Relaxed structures from a DFT study of the aqueous cleavage of the Y-O bond of Y(OH)2(H2O)-OSi(OH)3 (a cluster model of a silicate of Y) by HF with H3O⁺; 3 further explicit waters, its parts already together

They can include metastable forms and fragments. Learned potentials proposed many of the starting structures.

An intermediate (1 F, 17 H, 11 O, 1 Si and 1 Y atoms, charge +1, singlet), relaxed in B3LYP-D4 in a continuum of water:
31
pbc="F F F"
O 3.222 -1.355 -2.389
Si 1.856 -1.482 -1.479
O 2.263 -2.499 -0.23
O 0.515 -1.82 -2.239
O 1.598 -0.048 -0.645
Y -0.19 0.637 0.915
O -2.63 0.807 1.085
O -0.722 0.436 3.278
O 0.856 -1.357 1.867
F 1.618 1.603 1.478
O -0.84 2.905 1.576
O -0.545 0.33 -3.386
O -1.195 -1.158 -0.371
O -0.636 1.757 -1.132
H 3.144 -0.953 -3.267
H 2.366 -3.446 -0.402
H -0.624 -1.497 -1.135
H -3.118 0.029 0.773
H -1.197 1.187 3.669
H 0.274 -1.966 2.348
H 1.369 -1.913 1.236
H 0.02 0.258 3.878
H -0.093 3.523 1.543
H -3.042 1.056 1.927
H -1.56 3.34 1.092
H -0.164 -0.527 -3.031
H -1.423 0.102 -3.726
H -0.642 1.242 -1.991
H 2.353 0.412 -0.243
H -1.41 2.339 -1.155
H -1.422 -1.94 0.155

The products' complex (1 F, 17 H, 11 O, 1 Si and 1 Y atoms, charge +1, singlet), relaxed in B3LYP-D4 in a continuum of water:
31
pbc="F F F"
O -1.963 1.659 1.291
Si -2.857 0.807 0.163
O -4.44 1.248 0.31
O -2.433 1.346 -1.356
O -2.493 -0.722 0.299
Y 1.266 -0.644 -0.387
O 0.767 1.323 1.013
O -0.706 -1.663 -1.333
O 2.99 1.048 -0.807
F 2.306 -1.35 -2.089
O -0.225 -1.33 1.439
O 1.654 -3.026 0.051
O 0.24 0.945 -1.915
O 2.862 -0.87 1.427
H -2.173 2.596 1.421
H -4.886 1.072 1.152
H -0.721 1.126 -1.768
H 1.109 2.167 0.682
H -0.871 -1.434 -2.259
H 3.417 1.486 -0.053
H 3.716 0.714 -1.359
H -1.508 -1.33 -0.81
H -1.166 -1.094 1.156
H -0.199 1.472 1.157
H -0.068 -0.863 2.273
H 0.952 -3.445 0.575
H 1.732 -3.561 -0.755
H -2.721 2.229 -1.63
H 2.75 -1.624 2.028
H 2.996 -0.097 1.998
H 0.672 1.813 -1.915

The reactants' complex (1 F, 17 H, 11 O, 1 Si and 1 Y atoms, charge +1, singlet), relaxed in B3LYP-D4 in a continuum of water:
31
pbc="F F F"
O -3.5 0.66 2.102
Si -1.994 0.018 1.864
O -2.081 -1.547 2.349
O -1.008 0.91 2.871
O -1.397 0.203 0.401
Y 0.497 0.131 -0.696
O 1.426 -1.201 1.081
O 1.414 -0.291 -2.929
O 0.932 1.725 1.127
F -0.281 -3.077 1.309
O -0.045 -2.187 -1.082
O -1.29 0.156 -2.385
O 0.582 2.366 -1.608
O 2.922 0.501 -0.724
H -4.253 0.164 1.749
H -1.399 -2.171 1.963
H -1.136 0.873 3.83
H 0.828 -1.973 1.315
H 2.341 -0.578 -2.953
H 1.836 1.775 1.473
H 0.351 1.53 1.899
H 0.936 -0.906 -3.508
H -0.244 -2.652 -0.216
H 1.607 -0.726 1.906
H -0.819 -2.312 -1.651
H -2.107 0.427 -1.935
H -1.219 0.722 -3.17
H 3.24 1.3 -1.174
H 0.034 2.594 -2.376
H 3.377 0.488 0.133
H 0.447 3.077 -0.962
